DFT results

At the r²SCAN level, HfZrAl4 (F-43m) shows a density of states at the Fermi energy including spin-orbit interaction of 0.18 per eV per atom and an E<sub>coh</sub> with spin-orbit coupling of 4.88 eV per atom.